Computed values

With r2SCAN+rVV10 on r2SCAN geometries, we obtain for an extra K atom in amorphous TeO2 (Fermi level at mid-gap) (remark: not checked against measurements; a learned potential made the glass) an energetically favored charge state of 1 e.
Calculations on a Zn atom (bonded to 4 O; 3.73 Å from the defect) at an O vacancy holding two H (charge 0; as two H on metals; the missing O was bonded to 4 Zn; nearest metals Zn at 1.7 Å, Zn at 2.0 Å, Zn at 2.5 Å, Zn at 3.1 Å and Zn at 3.4 Å) in amorphous In-Zn oxide (In:Zn = 1:3) with HSE06 on r2SCAN geometries (remark: such values missed their lab check; a learned potential made the glass; includes a lasting rearrangement of the glass) yield a zinc-67 quadrupolar coupling C_Q of -11.7 MHz.
Calculations on c-SrTiO3:H (Pm-3m) with H_O on 2.08% of O sites, 1.0×10²¹ cm⁻³ (periodically repeated neutral dopants, lattice constants fixed at the undoped r2SCAN values) with r2SCAN meta-GGA (remark: not checked against measurements) yield an average linear lattice strain if the cell were allowed to relax of 0.030 %, a (Δa/a)/N_dopant of 0.29 Å^3 and a theoretical lattice-strain contribution to the doping-induced band gap change of -0.002 eV.
Calculations on a Ru atom (bonded to 4 O) of intact adsorbed RuO4 on Si0.5Ge0.5(100)-(2×1), with one Cl on each dimer atom (coverage 0.82 per nm²) with r2SCAN on r2SCAN+rVV10 geometries (remark: one random arrangement of the alloy; at best metastable, as a reacted form is lower; a bond of the surface opens) yield a ground-state Bader charge of Ru of 1.89 e.
With HSE06 hybrid DFT, we obtain for Cr on Ti's site in anatase TiO2 (space group I41/amd) (net spin 2 μB at charge +2 and 1 μB at charge +1) (remark: the same atoms are lower as another defect; the spin is unsure) a ΔQ (+2/+1) of 2.33 amu^½ Å and a largest shift in atomic position between the relaxed +2 and +1 charge states of 0.21 angstrom.
With DD-PBE0 on HSE06 geometries, we obtain for a pair made of aluminum at the gallium position and calcium at the gallium position in wurtzite GaN (space group P63mc) (charge 0, spin 1/2, about C1 symmetry, nucleus: Ga with 4 N at 1.92 to 1.98 Å, 1.98 Å from the atom with the most spin) a ⁶⁹Ga quadrupole coupling constant of 24.3 MHz and a net spin within the atom's Voronoi cell of -0.005 electrons.
Calculations on a freestanding 1.18-nm-thick (111)-oriented thin film of Mo (space group Im-3m) (13 atomic planes, ordered array of 5.8 H adatoms per nm² on the upper surface, at 300 K, current flow in the [1-21] direction) with r2SCAN meta-GGA (remark: not checked against measurements) yield a Sharvin conductance per unit width with EF shifted by -0.2 eV of 6.78 G₀/nm, a Sharvin conductance per unit width with EF shifted by -0.1 eV of 6.50 G₀/nm, a Sharvin conductance per unit width with EF shifted by +0.1 eV of 7.49 G₀/nm and a Sharvin conductance per unit width with EF shifted by +0.2 eV of 6.08 G₀/nm.
With DFT-LDA, we obtain for a bilayer of H-WSTe (Te-W-S from the bottom) on H-WSTe (S-W-Te from the bottom) in AbA BcB stacking (stacking sequence read from the bottom up, capital letters denote anions) (remark: not checked against measurements) a theoretical bandgap energy of 1.10 eV.
Calculations on an excess Ti atom dissolved in porous OSG (SiCOH) at two methyl groups per three Si (q = +2, average of the lowest-energy sites of the cells) with r2SCAN meta-GGA (remark: the glass is a bond-switching model) yield a Bader charge of Ti of 1.59 e and a M_tot of 2 μB.
With optB88-vdW on rev-vdW-DF2 geometries, we obtain for an ordered monolayer of the thiol C10H5F17S (R-SH → RS* + ½ H2, R = 1H,1H,2H,2H-perfluorodecyl) on bare Ni(111) (2.4 molecules per nm², 1 per cell) (remark: not checked against measurements; uncertain by about 0.2 μB) an adsorption-induced change in the spin magnetic moment of the ferromagnetic slab of -0.7 μB per molecule.
Calculations on a single H2O molecule on freestanding single-layer 1H-MoS2 with a one-ring pore removing three Mo and three S columns with RPBE-D3(0) on r2SCAN+rVV10 geometries (remark: r2SCAN+rVV10 missed its lab check on the few such cases measured; the empty sheet may be in a higher spin state; one such state, which may not be the lowest) yield an energy of the chemisorbed state relative to the free gas molecule of -1.52 eV.
With HSE06 on r2SCAN geometries, we obtain for a Ga atom (bonded to 4 O; to 5 O without the defect; 2.37 Å from the defect) at an O vacancy holding one H (charge +1; as H on metal; the missing O was bonded to 1 In and 3 Ga; nearest metals Ga at 1.9 Å, Ga at 1.9 Å, Ga at 2.4 Å, In at 2.7 Å and Ga at 3.2 Å) in amorphous ternary oxide containing indium and gallium in a mole ratio of 1 to 2 (remark: such values missed their lab check; a learned potential made the glass) a ⁷¹Ga quadrupolar coupling constant C_Q of 29.3 MHz.
With DFT (PBEsol), we obtain for the band of the O-H stretch of hydrogen-bonded OH bonded to Si (2 modes per cell) at the reacting site before the step O-H* + SiMe3(NMe2) → O-SiMe3* + HNMe2 on (0001)-oriented β-Si3N4 with 6.0 OH and 6.0 NH surface species per nm² (1.5 nm² surface cell) (remark: not checked against measurements; rough, from few k-points) an IR intensity per cell summed over both in-plane directions of 2500 km/mol.
Calculations on a pair made of carbon at the oxygen position and sulfur at the oxygen position in monoclinic HfO2 (charge -1, spin 1/2, on the O site with 4 Hf at a mean 2.20 Å and the O site with 3 Hf at a mean 2.08 Å, about C1 symmetry, nucleus: S with 4 Hf at 2.37 to 3.02 Å, 1 C at 2.39 Å and 1 O at 2.70 Å, part of the defect, 2.39 Å from the atom with the most spin) with DD-PBE0 on HSE06 geometries (remark: this charge is never the stable one; the sign means little, as η is near 1) yield a ³³S quadrupolar coupling constant CQ of 12.2 MHz.
With HSE06 hybrid DFT, we obtain for a nitrogen antisite on the boron site in h-BN (space group P63/mmc) (at the measured lattice, charge -1, spin 1/2, about Cs symmetry, nucleus: B with 3 N at 1.42 to 1.45 Å, 5.25 Å from the atom with the most spin, mean of 2 alike) (remark: a lower, rearranged state exists; in a test radical the isotropic part was over 25% off the all-electron value) a boron-11 hyperfine tensor eigenvalue closest to zero of 0.47 MHz, a ¹¹B principal hyperfine component A2 (intermediate in magnitude) of 0.75 MHz, a ¹¹B principal hyperfine component Azz (largest in magnitude) of 1.34 MHz and a core polarisation term of the ¹¹B isotropic HFCC of -0.23 MHz.
Calculations on a pair made of substitutional platinum and substitutional sulfur in diamond cubic Si (net spin moment: 1 μB for charge -1, 0 μB for charge -2, metastable defect configuration for charge -1) with r2SCAN meta-GGA (remark: it has rearranged away from the named sites; one charge is never the lowest (negative U); this method missed its lab check) yield a (-1/-2) defect level above the top of the valence band of 0.20 eV and a (-1/-2) defect level below the bottom of the conduction band of 0.57 eV.
Calculations on a 2-atom Ru cluster on α-cristobalite SiO2(101) with 4.9 Cl per nm² (unreacted with the surface) with HSE06+D3(BJ)//r2SCAN+rVV10 (remark: the same calculation in r2SCAN+rVV10 missed its lab check; rests on an intact structure that is metastable against reacting with the surface; the flat form may be barely stable, or a saddle; its magnetic state differs between methods) yield a flat-lying to heaped or upright conversion energy of 0.26 eV.
Calculations on the etch step (*Ge)GeH2F + HCl(g) → *GeH + GeH2ClF(g) (HCl breaking the last Ge-Ge back bond) on H-terminated Ge(111) (one H per surface Ge atom) (cell area 1.25 nm²) with HSE06-D3(BJ)//r2SCAN+rVV10 (remark: its k-points omit Γ, so the gap may be too wide) yield a theoretical thin-slab energy gap before the reaction step, taking surface states into account of 1.82 eV, an energy of the highest occupied state of the initial slab, referenced to vacuum of -5.00 eV, a lowest unoccupied level of the slab relative to the vacuum level before reaction of -3.18 eV, a theoretical gap between the highest occupied and lowest unoccupied levels of the thin slab at the TS, including surface states of 1.82 eV, a theoretical thin-slab band gap including surface states after the reaction step and removal of any gaseous product of 1.82 eV and a vacuum-referenced energy of the slab's highest occupied state after reaction and desorption of any volatile product of -4.87 eV.
With harmonic transition-state theory on RPBE//rev-vdW-DF2, we obtain for the step cyclo[C(CH2)CHCHCHCH]* → cyclo[C(CH)CHCHCHCH]* + H* on silicon-terminated HfSi(210) (axes b < c < a) a log10 of the forward rate constant in s⁻¹ at 200 °C of 0.2, a log10 of the forward rate constant in s⁻¹ at 300 °C of 2.4, a log10 of the forward rate constant in s⁻¹ at 400 °C of 4.0, a base-10 logarithm of the per-site reverse rate constant in s⁻¹ at 300 °C and unit coverages of 7.4 and a log10 of the fraction of gas-phase collisions with the surface that lead to reaction at 300 °C of -6.1.
With G0W0@ωB97X-D3(BJ)//ωB97X-D3(BJ), we obtain for gaseous MnEt(CO)5 (name: pentacarbonyl(ethyl)manganese) (remark: not checked against measurements) a binding energy of occupied level 1 counted down from the HOMO, degenerate levels counted once of 8.5 eV, a binding energy of occupied level 2 counted down from the HOMO, degenerate levels counted once of 9.0 eV, a binding energy of occupied level 3 counted down from the HOMO, degenerate levels counted once of 9.0 eV, a binding energy of occupied level 4 counted down from the HOMO, degenerate levels counted once of 12.2 eV, a binding energy of occupied level 5 counted down from the HOMO, degenerate levels counted once of 12.6 eV and a binding energy of occupied level 6 counted down from the HOMO, degenerate levels counted once of 14.0 eV.
Calculations on interstitial H in amorphous In2O3 (in cells of 150 atoms) (sample average) with HSE06 hybrid DFT (remark: a learned potential made the glass; not checked against measurements; the RPA puts such levels lower in energy) yield a charge transition level ε(+1/-1) below the CBM using the lowest-energy site of each charge state (-1 state restricted to the hydride) of -1.52 eV.
Calculations on gaseous HfCl2(NEt2) (name: dichloro(diethylamido)hafnium) with G0W0@ωB97X-D3(BJ)//ωB97X-D3(BJ) (remark: not checked against measurements) yield a binding energy of occupied level 19 counted down from the HOMO, degenerate levels counted once of 24.2 eV, a binding energy of occupied level 20 counted down from the HOMO, degenerate levels counted once of 24.8 eV and a binding energy of occupied level 21 counted down from the HOMO, degenerate levels counted once of 27.8 eV.
With HSE06 on r2SCAN geometries, we obtain for a Ga atom (bonded to 4 O at 1.81 to 1.87 Å) (the highest in coupling of 3 such) in amorphous In-Ga-Zn oxide (In:Ga:Zn = 1:4:1) (defect-free, quenched sample 6) (remark: such values missed their lab check; a learned potential made the glass) a ⁷¹Ga quadrupolar coupling constant C_Q of -7.6 MHz.
With G₀W₀@r2SCAN + r2SCAN relaxation energies, we obtain for tungsten at the hafnium position in HfO4Si (space group I41/amd) (remark: spin-orbit coupling matters here, and is left out; less sure for a partly filled d or f shell; the host's gap may be too narrow; not converged with the cell's size; not checked against measurements) a (+2/+1) defect level above the top of the valence band of 2.93 eV.